When C on Al's site next to Zr on Al's site in α-Al2O3 in R-3c (charge +1, spin 1/2, about C3 symmetry, nucleus: O with 2 Al at 1.77 to 1.80 Å and 1 Zr at 2.00 Å, 2.66 Å from the atom with the most spin, mean of 3 alike) is calculated with HSE06 (remark: this charge is never the stable one), the ¹⁷O isotropic hyperfine coupling constant is -6.51 MHz, the electron–nuclear dipolar coupling constant T for ¹⁷O (A∥ = A_iso + 2T) is -3.18 MHz, the ¹⁷O NQCC is -3.05 MHz, the EFG asymmetry parameter η is 0.32, the N↑ − N↓ in the atom's Voronoi cell is 0.020 electrons and the s-projected spin magnetization within the atom's PAW sphere is 0.001 electrons. We ran DD-PBE0 on HSE06 geometries on an Al–Al defect pair (Al_Hf–Al_Hf) in monoclinic hafnium(IV) oxide in #14 (charge -1, spin 1/2, about C1 symmetry, nucleus: O with 1 Al at 1.92 Å and 1 Hf at 2.18 Å, with the most spin) (remark: this charge is never the stable one) and found that its ¹⁷O isotropic hyperfine coupling constant is -56.9 MHz, its electron–nuclear dipolar coupling constant T for ¹⁷O (A∥ = A_iso + 2T) is -113 MHz, its ¹⁷O NQCC is -12.5 MHz and its N↑ − N↓ in the atom's Voronoi cell is 0.737 electrons. When Al on Zr's site next to Cl on O's site in monoclinic ZrO2 in P21/c (charge +1, spin 1/2, on the O site with 3 Zr at a mean 2.09 Å, about C1 symmetry, nucleus: O with 3 Zr at 2.17 to 2.24 Å, with the most spin) is calculated with DD-PBE0 on HSE06 geometries (remark: this charge is never the stable one), the ¹⁷O isotropic hyperfine coupling constant is -46.0 MHz, the electron–nuclear dipolar coupling constant T for ¹⁷O (A∥ = A_iso + 2T) is -118 MHz, the ¹⁷O NQCC is -12.5 MHz and the N↑ − N↓ in the atom's Voronoi cell is 0.768 electrons. When a vacancy–Ti defect pair (V_O–Ti_Hf) in hafnium(IV) silicate (HfSiO4) in #141 (charge -1, spin 1/2, about Cs symmetry, nucleus: O with 1 Si at 1.68 Å and 2 Hf at 2.13 to 2.21 Å, 4.47 Å from the atom with the most spin) is calculated with HSE06, the ¹⁷O isotropic hyperfine coupling constant is 2.66 MHz, the electron–nuclear dipolar coupling constant T for ¹⁷O (A∥ = A_iso + 2T) is 0.36 MHz, the ¹⁷O NQCC is -2.58 MHz, the EFG asymmetry parameter η is 0.89, the N↑ − N↓ in the atom's Voronoi cell is -0.003 electrons and the net p-electron spin within the atom's projector augmented-wave sphere is -0.002 electrons.